We ran PBEsol+DMFT on TaRh (Pmma) and found that its maximum long-time d-shell magnetic moment in the paramagnetic phase is 0.059 μ_B, its maximum instantaneous local moment of a d shell is 1.255 μ_B and its quasiparticle mass enhancement is 1.034.

When BaPt2CuAgAu (Cccm) (1 + 1 superlattice) is calculated with HSE06 hybrid DFT, the computed E_gap is 0.00 eV.

When LaAuInGa2 (Imm2) is calculated with DFT (PBEsol), the density of states within about 0.4 eV of the Fermi energy is 0.310 states/eV per atom.

When Y2NiRh (Pmmn) (2 + 2 superlattice) is calculated with DFT (PBEsol), the computed E_gap is 0.00 eV.

When TiCo2Al2 (R3m) is calculated with TM, the total magnetic moment per atom is 0.28 Bohr magnetons per atom.

When TaNbV2Cr2 (Imm2) (1 + 1 superlattice) is calculated with PBEsol+DMFT, the maximum long-time d-shell magnetic moment in the paramagnetic phase is 0.066 μ_B, the maximum instantaneous local moment of a d shell is 1.988 μ_B and the quasiparticle mass enhancement is 1.203.

We ran r2SCAN meta-GGA on TaTiNb4Mo6 (Cmmm) (2 + 2 superlattice) and found that its density of states within about 0.4 eV of the Fermi energy is 0.871 states/eV per atom.

We ran vdW-DF3-opt2 on Zr2CN (P4/mmm) (1 + 1 superlattice) and found that its density of states within about 0.4 eV of the Fermi energy is 0.259 states/eV per atom, its shear modulus (VRH average) is 178.7 GPa, its Young's modulus (Voigt–Reuss–Hill average) is 431.7 GPa, its Poisson's ratio from the Hill-averaged bulk and shear moduli is 0.208, its speed of sound (longitudinal, polycrystalline) is 8.342 km/s and its isotropic aggregate VS is 5.066 km/s.

We ran PET-OMAD-S (machine-learned potential) on CsBaSb (P4/nmm) and found that its shear modulus (VRH average) is 3.71 GPa, its Young's modulus (Voigt–Reuss–Hill average) is 10.13 GPa, its c11 is 21.18 GPa, its c12 is 3.36 GPa, its c13 is 11.27 GPa and its c33 is 21.84 GPa.

When Fe3Co2Ir2Cu (P4mm) (1 + 1 superlattice) is calculated with WC, the density of states within about 0.4 eV of the Fermi energy is 0.940 states/eV per atom, the electron spin polarization in an energy window around EF is -4.52 % and the maximum spin magnetic moment on a single atom is 2.767 μ_B.

We ran TASK on CdTi2C (R-3m) and found that its density of states within about 0.4 eV of the Fermi energy is 0.441 states/eV per atom.

When CuPtCo2O4 (P2/c) (2 + 2 superlattice) is calculated with PBEsol+DMFT, the maximum long-time d-shell magnetic moment in the paramagnetic phase is 0.006 μ_B, the maximum instantaneous local moment of a d shell is 1.045 μ_B and the quasiparticle mass enhancement is 1.030.